Calculated properties

Formula & System & Method & Remark & Result \\
\hline
gas-phase reaction Pt(CH3)2(COD) + SiH(CH3)3 → PtH(CH3)(COD) + Si(CH3)4 & cod: 1,5-cyclooctadiene & PW6B95-D3(BJ)//ωB97X-D3(BJ) & not checked against measurements & ΔH_rxn at 298 K -39.7 kJ/mol \\
exchange reaction Al(CH3)2Cl(g) + SnCl4(g) → Al(CH3)Cl2(g) + Sn(CH3)Cl3(g) & - & PW6B95-D3(BJ)//ωB97X-D3(BJ) & not checked against measurements & ΔH_rxn at 298 K -87.1 kJ/mol \\
exchange reaction InF3(g) + BBr3(g) → InBrF2(g) + BBr2F(g) & - & PBE0-D3(BJ)//ωB97X-D3(BJ) & not checked against measurements & ΔH_rxn at 298 K -150.0 kJ/mol \\
gas-phase reaction between Al(CH3)2Cl and GeH3 yielding Al(CH3)2 and GeH3Cl by abstraction & - & PW6B95-D3(BJ)//ωB97X-D3(BJ) & - & ΔH_rxn at 298 K 101.2 kJ/mol \\
gas-phase reaction Nb(N(CH3)2)5 + HCl → Nb(N(CH3)2)4Cl + HN(CH3)2 & - & ωB97M-V//ωB97X-D3(BJ) & this method missed its lab check on transition metals' reaction enthalpies & ΔH_rxn at 298 K -98.3 kJ/mol; free enthalpy of reaction Δ_rG at 100 °C and 1 bar -122.0 kJ/mol; free enthalpy of reaction Δ_rG at 200 °C and 1 bar -127.2 kJ/mol; free enthalpy of reaction Δ_rG at 300 °C and 1 bar -132.1 kJ/mol; free enthalpy of reaction Δ_rG at 400 °C and 1 bar -136.7 kJ/mol \\
gas-phase protolysis TaH3Cp2 + CH3CH2OH → TaH3(CH3CH2O)Cp + CpH & - & r²SCAN-D4//ωB97X-D3(BJ) & the same calculation in ωB97M-V missed its lab check on transition metals' reaction enthalpies & ΔH_rxn at 298 K 63.3 kJ/mol \\
protonolysis reaction Ti(CH3)(NH2)Cl2(g) + NH3(g) → Ti(CH3)(NH2)2Cl(g) + HCl(g) & - & CCSD(T)//ωB97X-D3(BJ) & the same calculation in ωB97M-V missed its lab check on transition metals' reaction enthalpies & ΔH_rxn at 298 K 82.3 kJ/mol \\
the gas-phase protolysis Hf(OH)3F + H2O → Hf(OH)4 + HF & - & PBE0-D3(BJ)//ωB97X-D3(BJ) & the same calculation in ωB97M-V missed its lab check on transition metals' reaction enthalpies & ΔH_rxn at 298 K 55.5 kJ/mol \\
the gas-phase reaction WF6 + Si(NH2)(OSiH3)3 → W(NH2)F5 + SiF(OSiH3)3 & second reactant: a molecular model of an amino group on oxide; surface modeled: silicon oxynitride & r²SCAN-D4//ωB97X-D3(BJ) & not checked against measurements & ΔH_rxn at 298 K -31.6 kJ/mol \\
exchange reaction BBr3(g) + SiCl4(g) → BBr2Cl(g) + SiBrCl3(g) & - & r²SCAN-D4//ωB97X-D3(BJ) & not checked against measurements & ΔH_rxn at 298 K -3.6 kJ/mol \\
exchange reaction Mo(CH3)Cl3(g) + Al(CH3)3(g) → Mo(CH3)2Cl2(g) + Al(CH3)2Cl(g) & - & ωB97M-V//ωB97X-D3(BJ) & not checked against measurements & ΔH_rxn at 298 K -44.0 kJ/mol; free enthalpy of reaction Δ_rG at 100 °C and 1 bar -47.7 kJ/mol; free enthalpy of reaction Δ_rG at 200 °C and 1 bar -49.1 kJ/mol; free enthalpy of reaction Δ_rG at 300 °C and 1 bar -50.7 kJ/mol; free enthalpy of reaction Δ_rG at 400 °C and 1 bar -52.4 kJ/mol \\
exchange reaction W(CH3)6(g) + GeH4(g) → WH(CH3)5(g) + GeH3CH3(g) & - & ωB97M-V//ωB97X-D3(BJ) & not checked against measurements & ΔH_rxn at 298 K -29.5 kJ/mol; free enthalpy of reaction Δ_rG at 100 °C and 1 bar -41.3 kJ/mol; free enthalpy of reaction Δ_rG at 200 °C and 1 bar -44.4 kJ/mol; free enthalpy of reaction Δ_rG at 300 °C and 1 bar -47.4 kJ/mol; free enthalpy of reaction Δ_rG at 400 °C and 1 bar -50.3 kJ/mol \\
exchange reaction GeCl2(CH3)2(g) + Al(CH3)3(g) → GeCl(CH3)3(g) + Al(CH3)2Cl(g) & - & PW6B95-D3(BJ)//ωB97X-D3(BJ) & not checked against measurements & ΔH_rxn at 298 K -82.0 kJ/mol \\
gas-phase silylation Ir(hfac)(CO)2 + Si2H6 → Ir(SiH3)(CO)2 + SiH3OC(CF3)(CHC(CF3)(O)) & hfac: hexafluoroacetylacetonate & r²SCAN-D4//ωB97X-D3(BJ) & not checked against measurements & ΔH_rxn at 298 K 95.8 kJ/mol \\
gas-phase ligand exchange TaH3Cp2 + SiH3N(CH3)2 → TaH2(N(CH3)2)Cp2 + SiH4 & - & PW6B95-D3(BJ)//ωB97X-D3(BJ) & not checked against measurements & ΔH_rxn at 298 K 57.9 kJ/mol \\
protonolysis reaction TaCl4F(g) + HF(g) → TaCl3F2(g) + HCl(g) & - & PBE0-D3(BJ)//ωB97X-D3(BJ) & the same calculation in ωB97M-V missed its lab check on transition metals' reaction enthalpies & ΔH_rxn at 298 K -30.5 kJ/mol \\